At the r2SCAN level, monoclinic RaN6 (C2/m, monoclinic) shows a crystal density of 4.52 g/cc and a crystal binding energy relative to isolated atoms of 4.46 eV per atom. At the r2SCAN level, CrAl2 (I4/mmm) shows a largest local moment of 2.25 μB, a magnetic polarization J of 0.00 T, an absolute value of the spin polarization at E_F of 0.0 % and a min(E_non-FM) − E_FM of -60 meV per magnetic atom.